At the r2SCAN+rVV10 level, 2D NbOCl₂ (monolayer, NbOI₂ prototype) (at +2% strain along the metal-oxygen chain axis with the other axis held, uniform polarization reversal at fixed lattice, s is the path length over all atoms) (remark: not checked against measurements) shows a polar displacement of the metals along the metal-oxygen chain axis at s = 0.07 Å of 0.17 Å, a polar displacement of the metals along the metal-oxygen chain axis at s = 0.13 Å of 0.14 Å, a polar displacement of the metals along the metal-oxygen chain axis at s = 0.22 Å of 0.09 Å, a polar displacement of the metals along the metal-oxygen chain axis at s = 0.31 Å of 0.03 Å and a polar displacement of the metals along the metal-oxygen chain axis at s = 0.4 Å of 0.00 Å.